{"formula": "reaction RhCp(CO)2* → Rh(CO)2* + (Cp)* on Rh(211) precovered with 11.2 H per nm²", "case": "1.78 nm² cell", "xc": "RPBE//rev-vdW-DF2", "remark": "only an estimate, as no saddle converged", "transition-state energy referenced to the vapor-phase reactant [eV]": -0.75}